Relaxed structures from a DFT study of a vacancy of Se beside a vacancy of Se in the same plane in free-standing monolayer 1T-SnSe2

They can include metastable forms and reference structures, such as a clean host or a free molecule. Learned potentials proposed many of the starting structures, and made any amorphous part.

A slab (Se70Sn36, charge -1, net moment 1 μB), relaxed in HSE06:
106
Lattice="22.9362 0 0 -11.4681 19.8634 0 0 0 19" pbc="T T F"
Se 0.051 4.282 7.566
Se 4.093 4.51 7.624
Se -2.038 7.732 7.689
Se 2.039 7.794 7.677
Se 1.973 1.045 7.843
Se 16.989 7.793 7.773
Se 0.019 11.052 7.817
Se 5.774 1.069 7.905
Se 7.736 4.415 7.916
Se 5.816 7.786 7.87
Se -3.855 11.023 7.874
Se 3.858 11.063 7.909
Se -1.909 14.337 7.919
Se 1.921 14.355 7.949
Se -3.821 17.618 7.947
Se 9.582 1.094 7.972
Se 13.379 1.093 8.031
Se 11.501 4.415 8.008
Se 15.316 4.382 8.043
Se 13.33 7.736 7.984
Se 9.582 7.757 7.977
Se 7.677 11.096 7.998
Se 11.453 11.092 8.026
Se 15.234 11.092 7.954
Se -5.75 14.344 7.972
Se 5.747 14.38 8.034
Se -7.666 17.615 8.01
Se 0.007 17.646 7.973
Se 3.829 17.658 8.041
Se 17.185 1.1 8.135
Se 9.571 14.443 8.124
Se 13.335 14.426 8.084
Se 20.834 1.201 8.171
Se 19.222 4.37 8.152
Se 7.648 17.689 8.165
Se 11.439 17.837 8.302
Sn 2.129 3.404 8.873
Sn 0.122 6.558 8.995
Sn 18.873 6.731 9.144
Sn 3.878 6.632 9.323
Sn -1.878 9.879 9.339
Sn 5.792 3.283 9.411
Sn 1.91 9.92 9.383
Sn 17.169 9.967 9.438
Sn 3.796 0.006 9.504
Sn 9.57 3.301 9.541
Sn 7.666 6.63 9.486
Sn 15.217 6.602 9.535
Sn 5.744 9.948 9.494
Sn 13.355 9.957 9.547
Sn -3.818 13.226 9.482
Sn 0 13.219 9.458
Sn 3.823 13.242 9.527
Sn -1.913 16.537 9.507
Sn 1.909 16.542 9.547
Sn -5.739 16.561 9.543
Sn -3.816 19.847 9.496
Sn 13.371 3.295 9.592
Sn 11.449 6.629 9.567
Sn 9.556 9.96 9.569
Sn -7.656 13.271 9.563
Sn 7.644 13.272 9.612
Sn 5.728 16.567 9.644
Sn -0.004 19.848 9.555
Sn 3.808 19.861 9.635
Sn 17.203 3.276 9.706
Sn 11.459 13.294 9.651
Sn -9.561 16.614 9.703
Sn 19.109 0.025 9.783
Sn -1.822 3.269 9.825
Sn 9.541 16.621 9.778
Sn -0.022 0.151 9.963
Se 1.919 5.361 10.713
Se 0.006 8.741 10.846
Se 3.735 2.328 10.862
Se -3.783 8.683 10.891
Se 5.706 5.514 10.951
Se 17.233 5.615 11.046
Se 3.785 8.757 10.954
Se 15.318 8.839 11.045
Se -1.906 12.044 10.979
Se 1.887 12.067 11.012
Se 7.623 2.225 11.06
Se 11.43 2.203 11.131
Se 9.536 5.524 11.099
Se 13.354 5.54 11.139
Se 7.626 8.822 11.078
Se 11.465 8.838 11.124
Se -5.698 12.075 11.065
Se 5.699 12.091 11.108
Se 13.398 12.124 11.145
Se -3.809 15.419 11.07
Se -0.02 15.399 11.064
Se 3.779 15.41 11.135
Se -1.917 18.739 11.083
Se 1.866 18.735 11.141
Se -5.695 18.793 11.064
Se 15.207 2.237 11.207
Se 9.548 12.123 11.171
Se -7.588 15.407 11.155
Se 7.595 15.394 11.233
Se 5.651 18.733 11.234
Se 11.486 15.445 11.273
Se -9.278 18.689 11.298
Se 18.932 2.181 11.373
Se 9.367 18.675 11.434
